First-principles data

[r2SCAN] peroxide defect formed by hole self-trapping (charge state +2) in low-density a-InGaZnO4 (5.53 g/cm³), charge +2, as a peroxide ion, with O bonded to Zn at 1.99 Å, Zn at 2.04 Å, and O bonded to Zn at 2.07 Å, In at 2.17 Å (remark: a learned potential made the glass; the holes would rather be in the valence band): internuclear separation of the bonded O–O pair = 1.512 Å, maximum harmonic wavenumber ν̃_max of the defect atoms, host held fixed = 804 cm^-1, average Bader charge of those O atoms = -0.69 e